1. Mo3Ta2 in No. 166: PET-OMat-S (machine-learned potential) (remark: without LO-TO splitting) top zone-centre optical mode 237 1/cm